crystal & space group & case & method & remark & electron affinity [eV] & measured \\
\hline
rock-salt yttrium(III) nitride & - & (110) slab, d$_{slab}$ = 6.9 Å & PBE & - & 1.90 & - \\
Ge$_{5}$Si & P3m1, #156 & (11$\bar{2}$0) slab, 4.0 Å film with H-terminated surfaces & LDA & - & 3.21 & - \\
GeSiO$_{4}$ & Pmn2$_{1}$, #31 & (100) slab, d$_{slab}$ = 8.3 Å & LDA & - & 6.09 & - \\
indium(II) telluride & R3m, #160 & two-dimensional crystal, 1-layer-thick film & LAK & - & 3.57 & - \\
InBi$_{2}$Sb$_{3}$Te$_{9}$ & Cm, #8 & two-dimensional crystal, 2 ML & PBE+D3(BJ) & doubtful & 4.75 & - \\
GaScMgO$_{4}$ & R3m, #160 & (11$\bar{2}$0) slab, d$_{slab}$ = 8.2 Å & HSE06 & doubtful: the cells may differ in a second way, such as a distortion that only some of them made, so their differences needn't come from the stated change & 2.13 & - \\
Li4SSe & R-3m & (11-20) surface, 6.2 Å film & PBE+D4 & - & 2.39 & - \\
ZnHgCdS$_{3}$ & P3m1, #156 & (11$\bar{2}$0) slab, d$_{slab}$ = 4.1 Å & HSE06@PBE & - & 3.77 & - \\
A-type lanthanum(III) oxide & - & (10$\bar{1}$1) slab, d$_{slab}$ = 8.9 Å & PBEsol & - & 1.00 & La2O3 (P-3m1): electron affinity 1.9 eV \\
karrooite (MgTi2O5) & Cmcm & (001) surface, 5.1 Å film & vdW-DF2 & - & 3.45 & - \\
Mg$_{2}$STe & P3m1, #156 & (11$\bar{2}$0) slab, d$_{slab}$ = 4.3 Å & LDA & - & 3.27 & - \\
ScGaN2 & P3m1 & (11-20) surface, 6.7 Å film & r²SCAN & - & 2.24 & - \\
Na2ZnSnO4 & C2/m & (010) surface, 6.3 Å film & PBEsol+D3 & - & 3.53 & - \\
GeSi$_{2}$ & C2/m, #12 & (001) slab, 19.2 Å film with H-terminated surfaces & vdW-DF-cx & - & 3.71 & - \\
matlockite PbFCl & - & (100) slab, d$_{slab}$ = 4.1 Å & PBE+SOC & - & 3.77 & - \\
In3PAs2 & P3m1 & (11-20) surface, 8.5 Å film & PBE & - & 3.79 & - \\
Si$_{2}$CGe & R3m, #160 & (11$\bar{2}$0) slab, d$_{slab}$ = 3.5 Å & PBEsol & - & 4.19 & - \\
Mo$_{3}$Te$_{5}$Se & - & two-dimensional crystal & HSE06@PBE & doubtful & 3.49 & - \\
zinc-blende indium mononitride & - & (110) slab, d$_{slab}$ = 3.6 Å & LDA & - & 4.71 & InN (P63mc): electron affinity 5.8 eV (approximate) \\
GaAl4As4Sb & R3m & (11-20) surface, 6.1 Å film & PBEsol & - & 5.04 & - \\
BaSeS & Cc, #9 & (010) slab, d$_{slab}$ = 7.4 Å & PBE & - & 2.70 & - \\
platinum disulphide & P$\bar{3}$m1, #164 & two-dimensional crystal, 2 ML & HSE06 & - & 4.61 & - \\
α-aluminium hydride & - & (11$\bar{2}$0) slab, d$_{slab}$ = 4.5 Å & PBE0@PBE & - & 2.62 & - \\
InScYN$_{3}$ & P3m1, #156 & (11$\bar{2}$0) slab, d$_{slab}$ = 10.1 Å & r²SCAN & - & 2.46 & - \\